Compound & Symmetry & Case & Functional & Remark & Result \\
\hline
Cu₂O(100) model of the Cu native oxide, with 5.6 bridging OH sites per nm² & - & reaction O-H* + MoF6 → O-MoF5* + HF, 1.43 nm² cell & HSE06-D3(BJ)//r2SCAN+rVV10 & r2SCAN+rVV10 missed its lab check on barriers; a spin crossing wasn't calculated & transition-state energy referenced to the reactants at infinite separation -0.74 eV \\
Ir & Fm-3m & Br trapped at a vacancy, Br next to 12 Ir, including the vacancy's formation, Br taken from Br2 gas & r2SCAN+rVV10 on rescaled r2SCAN geometries & not checked against measurements & solution energy E_sol excluding zero-point energy 4.69 eV; dissolution energy with r2SCAN zero-point correction 4.70 eV \\
pristine (100) surface of TiN & - & reaction MoCl5 → MoCl4* + Cl* at a full inhibitor layer of aniline (bound by aniline → C6H6N* + ½ H2; 4.5 per nm²), less one molecule per cell,, 1.78 nm² cell, gas at 10 Pa & transition-state theory on r2SCAN+rVV10 & not checked against measurements; from a constrained structure, not a true saddle; the adsorbed precursor is ionized, so this holds only at about one per cell; the top may be a constrained point on the way into the layer; with estimated vibrations & k_B T² d ln k/dT for the reaction from the adsorbed state at 400 °C 0.35 eV; lg(A/s⁻¹) for the forward reaction of the adsorbed reactant, T = 400 °C 12.2; log10 of the rate constant from the adsorbed state in s⁻¹ at 400 °C 9.6 \\
the reaction CH3NH2* → CH2NH2* + H* on Al/Co-terminated CoAl(110) & - & - & harmonic transition-state theory on r2SCAN+rVV10//rev-vdW-DF2 & the same calculation in rev-vdW-DF2 missed its lab check on barriers; the slab's lower magnetic state isn't used & log10 k_fwd (s⁻¹) at 200 °C 6.2; log10 k_fwd (s⁻¹) at 300 °C 7.3; log10 k_fwd (s⁻¹) at 400 °C 8.1; log₁₀(k_−1/s⁻¹), reverse step, per site with θ = 1 for each reacting adsorbate, T = 300 °C 4.1; log10 of the reactive uptake coefficient per gas-surface collision at T = 300 °C 0.0 \\
[Ni(C₄H₁₃N₃)(H₂O)₃]2+ in water & - & octahedral, triplet, ligand bound by 3 amine N; ligand, in any protonation state: diethylenetriamine & B3LYP-D4/C-PCM with no outer waters & - & highest harmonic vibrational frequency 3828 cm-1 \\
atomic N adsorbed on α-cristobalite SiO2(101) with 4.9 Si-CH3 per nm² & - & coverage 0.61 per nm² & HSE06-D3//r2SCAN+rVV10 & not checked against measurements; at best metastable, as a reacted form is lower in r2SCAN+rVV10 & E_slab+ads − E_slab − E_ads,free -0.06 eV; adsorption energy per half N₂ molecule consumed, free N₂ as reference 4.85 eV \\
amorphous Ga-Zn oxide (Ga:Zn = 5:1) & - & O atom (bonded to 3 Ga; 3.68 Å from the defect) at interstitial H (charge -1; as H on metal; nearest metals Ga at 1.5 Å, Ga at 2.0 Å, Ga at 3.2 Å, Zn at 3.3 Å and Ga at 3.6 Å) & HSE06 on r2SCAN geometries & such values missed their lab check; a learned potential made the glass; usually not the lowest form at this charge; includes a lasting rearrangement of the glass & electric quadrupole coupling constant C_Q of the O-17 nucleus 5.57 MHz \\
orthorhombic Pca2₁ ZrO₂ & - & (111) film at -2% biaxial strain, uniform polarization reversal through the tetragonal structure & PBEsol & the same calculation in r2SCAN+rVV10 missed its lab check; real films switch at far lower fields & intrinsic switching field from the maximum slope of the energy path, forward 8.8 MV/cm; intrinsic E_c from the steepest slope of the path (backward) 8.7 MV/cm \\
the (10-11)[1-210] symmetric tilt grain boundary in hcp Os & - & - & r2SCAN & - & radius of the largest empty sphere, measured to the nearest atom center 1.92 Å \\
In-Zn-O in the amorphous phase (In:Zn at. ratio 5:1) & - & O atom (bonded to 3 In and 1 Zn; to 4 In without the defect; 3.13 Å from the defect) at an O vacancy holding one H (charge +1; as H on metal; the missing O was bonded to 4 In; nearest metals In at 2.0 Å, In at 2.2 Å, In at 2.8 Å, In at 3.0 Å and In at 3.6 Å) & r2SCAN & such values missed their lab check; a learned potential made the glass; the sign means little, as η is near 1 & electric quadrupole coupling constant C_Q of the O-17 nucleus 3.75 MHz; EFG asymmetry parameter η 0.96 \\
β-Si3N4(0001) with 6.0 NH2 and 6.0 NH per nm² & - & reaction N-HfCl(NH2)2* + NH3 → N-Hf(NH2)3* + HCl (co-reactant's ligand exchange; following N-H* + HfCl4 → N-HfCl3* + HCl and then N-HfCl3* + NH3 → N-HfCl2(NH2)* + HCl and then N-HfCl2(NH2)* + NH3 → N-HfCl(NH2)2* + HCl; the grafted Hf is bonded to one N and three NH2 of the surface), 1.50 nm² cell & ωB97M-V//r2SCAN+rVV10 & r2SCAN+rVV10 missed its lab check on barriers & energy barrier measured from the adsorbed state 0.82 eV; apparent barrier referenced to separated reactants 0.35 eV; barrier for the back reaction out of an intermediate 0.81 eV; overall barrier height, largest energy difference between any state and a later, higher one, counting desorption 2.07 eV \\
Lu + Pt system (two neutral atoms in free space) & - & lowest electronic state found, head-on collision, by centre-of-mass energy & scalar-relativistic LDA & not checked against measurements & closest-approach distance at 300 eV 0.981 Å; closest-approach distance at 1000 eV 0.759 Å; closest-approach distance at 3000 eV 0.578 Å \\
pristine tungsten (110) substrate & - & surface W atom (bonded to H and 10 W, and to N of the adsorbate; 0.1 Å above the adsorbate-free surface's top heavy atom) beside reacted NH2 (split into NH (on W) and H (on W)), coverage 0.88 per nm² & PBEsol ΔSCF on r2SCAN+rVV10 geometries & its lab check passed, but had no case like this; other products may be lower & binding energy E_b of the tungsten 4f7/2 level with respect to the Fermi energy after calibration to one experimental line 31.40 eV; ΔE_B(W 4f7/2) relative to the substrate line 0.01 eV \\
pseudomorphic V on Nb(100) & - & - & RPBE & the same calculation in r2SCAN+rVV10 missed its lab check on wetting & formation energy per atom of monolayer 1 relative to the unstrained bulk metal (negative = wetting) 0.15 eV; differential formation energy per atom of monolayer 2 (reference: unstrained bulk metal) 0.16 eV; differential formation energy per atom of monolayer 3 (reference: unstrained bulk metal) 0.10 eV; change in surface energy on adding the first monolayer, relative to the bulk metal 0.21 J/m2; energy released per atom on forming the first monolayer from free gas-phase atoms (positive if exothermic) 4.69 eV; energy cost per atom of placing the first monolayer in the second layer, with the substrate's top layer above it -0.07 eV \\
amorphous In-Ga-Zn oxide (In:Ga:Zn = 2:1:1) & - & In atom (bonded to 6 O at 2.10 to 2.32 Å), defect-free, quenched sample 6 & r2SCAN with semicore states & such values missed their lab check, which had only other elements; a learned potential made the glass & quadrupole coupling constant C_Q of ¹¹⁵In 180 MHz \\
the reaction Al(CH2CHCH2)(C2H5)* → Al(CH2CHCH2)* + C2H5* on Al/Ir-terminated IrAl(110) & - & - & RPBE//rev-vdW-DF2 & this method puts whole depositions too far uphill & ΔE_rxn (species adsorbed separately) 0.50 eV \\
an O vacancy in amorphous In-Zn oxide (In:Zn = 1:2) & - & 156-atom sample no. 6, Fermi level at the conduction band minimum, against ½O2 & DD-PBE0 & a learned potential made the glass; not checked against measurements; the highest saddle's energy is only estimated & sum of the lowest formation energy and the long-range migration barrier, charge +2 4.04 eV \\
shorted capacitor of polar (Pca21) Hf0.5Zr0.5O2 (001) on W(110) and under Mo(110) & - & 8 cation planes thick, ordered alloy, bcc W and bcc Mo strained to fit the film, abrupt single-domain model, polarization counted from cubic fluorite, at the bottom electrode & PBEsol on r2SCAN+rVV10 geometries & the same calculation in r2SCAN+rVV10 missed its lab check; sensitive to the k-mesh; includes any change in the interface's bonding & ΔΦ_B for electrons (P away from electrode − P toward electrode) -0.26 eV \\
7.6×10²⁰ cm⁻³ Sb-doped SiC (polytype 3C, F-43m, Si-site dopant fraction 1.56%) & - & periodic array of neutral dopants, at the undoped r2SCAN lattice, no spin-orbit coupling & LAK on r2SCAN geometries & not checked against measurements & dopant-induced VB edge shift (host-core reference) -0.030 eV; retained spectral weight at the valence band maximum (VBM) 99 %; Sb-projected weight of the valence-band edge 0.6 %; change in CBM energy due to doping, with the host atom cores as reference -0.068 eV; retained spectral weight at the conduction band minimum (CBM) 99 %; fraction of the conduction band edge state on antimony 4.7 % \\
Pd + I system (two neutral atoms in free space) & - & lowest electronic state found, the interaction energy over the bare nuclei's repulsion & scalar-relativistic r2SCAN & not checked against measurements & screening function φ(0.35 Å) 0.0907; screening function φ(0.4 Å) 0.0718; screening function φ(0.45 Å) 0.0585; screening function φ(0.5 Å) 0.0484; screening function φ(0.6 Å) 0.0330; screening function φ(0.7 Å) 0.0222 \\
sapphire (aluminium oxide) & - & nitrogen-for-oxygen substitution (N_{O}), in its lowest form at each charge & DD-r2SCAN & not checked against measurements & relaxation volume in charge state 0 2.4 Å^3 \\
(Bi, F) co-doped rutile TiO₂ with 1 Bi replacing Ti and 1 F replacing O in 8 formula units & - & lowest arrangement found, stress-free, space group Cm & PBEsol & not checked against measurements & lowest Γ-point optical phonon frequency (24-atom cell, no LO-TO splitting) 56 cm-1; maximum optical phonon frequency at Γ (24-atom cell, LO–TO splitting neglected) 812 cm-1 \\
rhombohedral IGZO & R3m, no. 160 & scandium-for-gallium substitution (Sc_{Ga}), ordered model, neutral, 1e20 defects/cm³, 300 K, relaxation-time approximation & HSE06 (partly with r2SCAN force constants) + T-matrix and Boltzmann transport & the same calculation in r2SCAN missed its lab check; the real, disordered material conducts heat much less well & 50% accumulation frequency of the lattice thermal conductivity 1.8 THz; phonon MFP at 50% thermal conductivity accumulation 170 nm \\
Si₃₆F₈O₆₈ model of FSG (SiOF) containing 7 atom % F & - & one HCl molecule, at one cell's lowest site, centred 3.12 Å from the nearest atom of the undisturbed glass, closest contact H to F 2.01 Å & r2SCAN+rVV10 & not checked against measurements; the glass is a bond-switching model & solution energy (relative to the free gas, negative if bound) -0.48 eV; E_sol(with ZPE) − E_sol(without ZPE) 0.03 eV \\